DFT results

At the r²SCAN level, MgSn₂P₂ (Cmc2₁) shows a heat of formation of -0.21 eV per atom.

According to MACE-MPA-0 (machine-learned potential), SnGe₂ (C2/m) has an atomic volume of 27.0 Å³ per atom.

At the PET-OMAD-S (machine-learned potential) level, Ge₅Sn (P-3m1) (remark: metallic, and in good metals electrons carry most of the heat; the lattice part leaves out scattering by electrons, so may be too high) shows a κl,avg (300 K) of 12.86 W/(m K), a basal-plane (⊥ c) lattice thermal conductivity at T = 300 K of 14.35 W/(m K), a c-axis κ_lat at 300 K of 9.892 W/(m K) and a mean κ_lat of the monoisotopic crystal at T = 300 K of 13.69 W/(m K).

At the GGA-PBEsol level, VPd₃Au₂ (Cmmm) (with the lattice vectors of TiPd₃Au₂) shows a lowest zone-centre optic mode frequency (negative when imaginary) of 87.83 cm⁻¹.

According to BEEF-vdW, SrPtSb (P6₃/mmc) has an atomic volume of 28.2 Å³ per atom.

According to HSE, KNaSnF₆ (P312) has a lowest zone-centre optic mode frequency (negative when imaginary) of 72.85 cm⁻¹.

According to r²SCAN+D3(BJ), SbAs₅P₆ (P31m) has a heat of formation of 0.09 eV per atom.

At the GGA-PBEsol level, Cu₂HgPbTe₄ (I-42m) shows a heat of formation of -0.06 eV per atom.

At the GGA-PBEsol level, ZnSnF6 (R-3) (+3% biaxial strain in the (0001) plane, other dimensions held) (remark: without LO-TO splitting) shows a highest optical phonon frequency at Γ of 598 cm⁻¹.

According to DD-RSH-CAM, LiN₃ (I4/mcm) has a calculated band gap of 6.41 eV.

At the r²SCAN level, BaSr₃Mg₂SbAs₃ (Cm) shows a density of 4.213 g/cc, an avg. NN distance rNN of 2.903 Å, an a-axis lattice constant of 16.92 Å, a b of 4.528 Å, a c of 8.183 Å and a conventional-cell β of 90.02 degrees.

At the SCAN level, Cd₃HgSSeTe₂ (Amm2) (remark: doubtful: it includes the strain energy of another functional's geometry) shows a heat of formation of -0.46 eV per atom.

At the r²SCAN level, BaCa4Bi2O2 (Pmm2) shows a directionally averaged hole effective mass (harmonic mean) of 0.221 mₑ and a maximum zone-centre vibrational frequency of the computational cell of 432.0 cm⁻¹.

At the evGW0@r²SCAN level, Na₂SrAsF (P4/mmm) shows a calculated band gap of 1.79 eV.

According to GGA-PBEsol, Cd₂P₂O₇ (C2/m) has a calculated direct gap Eg,dir of 3.598 eV.

At the GW (G0W0@PBE) level, Ca₄AsP₁₁ (P1) (under biaxial strain of +2% in the (100) plane, other dimensions fixed) shows a calculated band gap of 1.83 eV.

According to TASK, LiLu₂AuO₂Te₂ (P-4m2) has a calculated direct gap Eg,dir of 1.619 eV.

According to HSE, TlCu₂InCl₆ (R-3) (under 1 GPa pressure) has a calculated band gap of 3.03 eV.

At the SevenNet-l3i5 (machine-learned potential) level, MnPtNi4 (Cmmm) (+0.75% uniaxial strain along [100]) shows an atomic volume of 12.0 Å³ per atom.

According to mBEEF, ScCo₃Al₂ (P4/mmm) (remark: doubtful: it includes the strain energy of another functional's geometry) has a heat of formation of -0.53 eV per atom.

According to LDA, SrAlGaS₄ (I222) has an atomic volume of 22.0 Å³ per atom.

According to r²SCAN+rVV10, ScTiNi₂ (P4/mmm) has a DOS within ~0.2 eV of EF of 0.856 states/eV per atom and a mean Fermi speed of 3.616 10⁵ m/s.

At the HSEsol level, CuV₂O₆ (P-1) shows a net spin moment of 0.11 μB per atom.

At the GGA-PBEsol level, AlYO3 (R-3) shows a heat of formation of -3.30 eV per atom. Experiment gives AlYO3 (perovskite, Pnma) a formation enthalpy of -1813.4 kJ/mol (298 K).